Calculated properties

Calculations on CeSSe (space group Immm) with DFT (r2SCAN) yield a number of 5d electrons per cerium atom in filled states of 1.9, a number of 4f electrons per cerium atom in filled states of 1.1, a DOS-weighted average of E − EF over occupied Ce 4f states of -0.58 eV, a number of 4p electrons per selenium atom in filled states of 4.3, a DOS-weighted average of E − EF over occupied Se 4p states of -2.84 eV and a number of 3p electrons per sulfur atom in filled states of 4.5.
With r²SCAN+rVV10, we obtain for BiMo2O10 (space group P21/m) a number of 2p electrons per oxygen atom in filled states of 4.5 and an occupied O 2p band centre relative to the VBM of -3.53 eV.
Calculations on Au2BaBiP (space group P21/m) with r²SCAN+rVV10 yield a number of 6p electrons per bismuth atom in filled states of 3.6, a DOS-weighted average of E − EF over occupied Bi 6p states of -2.65 eV, a number of 3p electrons per phosphorus atom in filled states of 4.2 and a DOS-weighted average of E − EF over occupied P 3p states of -3.50 eV.
With DFT (r2SCAN), we obtain for Ge3La2Pt4Sn (space group P-4m2) a number of 5s electrons per tin atom in filled states of 1.3, a DOS-weighted average of E − EF over occupied Sn 5s states of -8.02 eV, a number of 5p electrons per tin atom in filled states of 2.6, a DOS-weighted average of E − EF over occupied Sn 5p states of -3.71 eV, a number of 4s electrons per germanium atom in filled states of 1.4 and a DOS-weighted average of E − EF over occupied Ge 4s states of -9.16 eV.
Calculations on C6H6Cl3N3O2 (space group P21/c) with r²SCAN+rVV10 yield a number of 2p electrons per nitrogen atom in filled states of 3.9, an occupied N 2p band centre relative to the VBM of -5.05 eV, a number of 3p electrons per chlorine atom in filled states of 5.0 and an occupied Cl 3p band centre relative to the VBM of -2.73 eV.
Calculations on Mg6HgCd2 (space group P-62m) with DFT (r2SCAN) yield a number of 5d electrons per mercury atom in filled states of 9.9, a DOS-weighted average of E − EF over occupied Hg 5d states of -8.22 eV, a number of 4d electrons per cadmium atom in filled states of 10 and a DOS-weighted average of E − EF over occupied Cd 4d states of -9.37 eV.
With DFT (r2SCAN), we obtain for CaSn(SO4)2 (space group P-3m1) a number of 2p electrons per oxygen atom in filled states of 4.9 and an occupied O 2p band centre relative to the VBM of -3.45 eV.
Calculations on AsPd14Zn (space group Amm2) with DFT (r2SCAN) yield a number of 4d electrons per palladium atom in filled states of 9.3, a DOS-weighted average of E − EF over occupied Pd 4d states of -2.54 eV, a number of 3d electrons per zinc atom in filled states of 10, a DOS-weighted average of E − EF over occupied Zn 3d states of -7.21 eV, a number of 4s electrons per arsenic atom in filled states of 1.7 and a DOS-weighted average of E − EF over occupied As 4s states of -11.86 eV.
With r²SCAN+U, we obtain for CaO8Pu3Rb4 (space group R-3m) a number of 2p electrons per oxygen atom in filled states of 4.9 and a DOS-weighted average of E − EF over occupied O 2p states of -3.90 eV.
Calculations on Br6CeKPb (space group P-31c) with r²SCAN+U yield a number of 3p electrons per potassium atom in filled states of 6.0, an occupied K 3p band centre relative to the VBM of -13.12 eV, a number of 6s electrons per lead atom in filled states of 2.0, an occupied Pb 6s band centre relative to the VBM of -7.06 eV, a number of 6p electrons per lead atom in filled states of 1.3 and a number of 5d electrons per cerium atom in filled states of 1.6.
Calculations on GeHfOs (space group P-62m) with DFT (r2SCAN) yield a number of 4p electrons per germanium atom in filled states of 3.0 and a DOS-weighted average of E − EF over occupied Ge 4p states of -4.35 eV.
Calculations on La8FeIn2 (space group C2/m) with DFT (r2SCAN) yield a number of 5s electrons per indium atom in filled states of 1.2, a DOS-weighted average of E − EF over occupied In 5s states of -5.32 eV, a number of 5p electrons per indium atom in filled states of 2.2 and a DOS-weighted average of E − EF over occupied In 5p states of -1.32 eV.